Simulation summary

hybrid DFT (HSE06) gives Ti$_{2}$Sn in P6$_{3}$/mmc a lowest Γ-point phonon frequency excluding acoustic modes (imaginary reported as negative) of 73.45 cm-1.
vdW-DF-cx gives calcium fluorotitanate (CaTiF$_{6}$) in Fm-3m a lowest Γ-point phonon frequency excluding acoustic modes (imaginary reported as negative) of -87.69 cm-1.
DFT (PBEsol) gives Ti$_{3}$Mo$_{3}$Ge$_{2}$Si in P-62m (+2% uniaxial strain along [0001]) a lowest Γ-point phonon frequency excluding acoustic modes (imaginary reported as negative) of 123.0 cm-1.
hybrid DFT (HSE06) gives Fe7Mn in Im-3m a lowest Γ-point phonon frequency excluding acoustic modes (imaginary reported as negative) of 98.52 cm-1.
hybrid DFT (HSE06) predicts that NbVAl$_{6}$ in P4/mmm has a lowest Γ-point phonon frequency excluding acoustic modes (imaginary reported as negative) of 162.2 cm-1.
rVV10 gives ZrSn$_{3}$S$_{3}$Se$_{5}$ in P3m1 (on the lattice of TiSn3S3Se5) a lowest Γ-point phonon frequency excluding acoustic modes (imaginary reported as negative) of 17.26 cm-1.
WC gives BaPdTe$_{2}$ in I-4m2 a lowest Γ-point phonon frequency excluding acoustic modes (imaginary reported as negative) of 33.76 cm-1.
rVV10 gives 1T-tantalum disulphide in P-3m1 (+1.2% uniaxial strain along [11-20]) a lowest Γ-point phonon frequency excluding acoustic modes (imaginary reported as negative) of 201.3 cm-1.
r2SCAN+D3(BJ) gives Ca$_{2}$PbBr$_{6}$ in C2/m (-1.2% biaxial strain in the (001) plane) a lowest Γ-point phonon frequency excluding acoustic modes (imaginary reported as negative) of 16.39 cm-1.
DFT (PBEsol) gives K$_{2}$Li$_{2}$PbO$_{4}$ in C2/m a lowest Γ-point phonon frequency excluding acoustic modes (imaginary reported as negative) of 73.08 cm-1.
DFT (PBEsol) predicts that Cd$_{2}$ZnTe$_{3}$ in P3m1 (+1% biaxial strain in the (0001) plane) has a lowest Γ-point phonon frequency excluding acoustic modes (imaginary reported as negative) of 27.20 cm-1.
hybrid DFT (HSE06) gives MoSiGe in P3212 (+1.5% biaxial strain in the (0001) plane, other dimensions held) a lowest Γ-point phonon frequency excluding acoustic modes (imaginary reported as negative) of 152.6 cm-1.